Simulation summary

Within LDA, C5H5FIN (P21/m, monoclinic) is found to have a calculated band gap of 1.98 eV.
Within r2SCAN, Al4P3As (R3m) (on the lattice of Ga4P3As) is found to have a calculated band gap of 1.66 eV.
NiMn2Si (I4/mmm, tetragonal) was studied in WC, where its calculated band gap equals 0.00 eV.
CrBiBr6 (C2, monoclinic) was studied in r2SCAN+rVV10, where its calculated band gap equals 1.72 eV.
Within BLYP, Ag2RuO2F4 (C2/m, monoclinic) is found to have a calculated band gap of 0.69 eV.
PbInSb (R3m, rhombohedral) was studied in HSE06, where its calculated band gap equals 0.00 eV.
Within GW (G₀W₀@r2SCAN), cyclooctasulfur monoxide (Pca21, orthorhombic) (under 8 GPa) is found to have a calculated band gap of 2.86 eV.
Within HSE06, Zn2SnCd2Te5 (Cm, monoclinic) (Cm ordering, 53% unlike pairs) (remark: doubtful: the cells may differ in a second way, such as a distortion that only some of them made, so their differences needn't come from the stated change) is found to have a calculated band gap of 1.28 eV.
ZrMn6GaSn5 (P-6m2) was studied in optPBE-vdW, where its calculated band gap equals 0.00 eV.
Within BEEF-vdW, TiPtCo2 (P21/m) is found to have a calculated band gap of 0.00 eV.
Within HSE06, ordered GaAs0.5Sb0.5 (Fdd2, orthorhombic) (I-4 site ordering) is found to have a calculated band gap of 1.00 eV. As measured, GaAs0.5Sb0.5 (alloy, F-43m) has a band gap of 0.81 eV.
As4Te5 (P21/m, monoclinic) (under 1 GPa) was studied in HSE06+D3, where its calculated band gap equals 1.13 eV.
Within revTPSS, RuBaPF (P4/nmm, tetragonal) (ε_[100] = +1%, uniaxial) is found to have a calculated band gap of 0.00 eV.
Within HSE06, CrBO4 (I-4, tetragonal) is found to have a calculated band gap of 2.42 eV.
Within HSE12, GeH3BCl5NSi (P21/m, monoclinic) is found to have a calculated band gap of 6.85 eV.
Within r2SCAN+D3(BJ)-ATM, Al2InB5N8 (P3m1, trigonal) (fixed GaAl2B5N8 cell) is found to have a calculated band gap of 0.00 eV.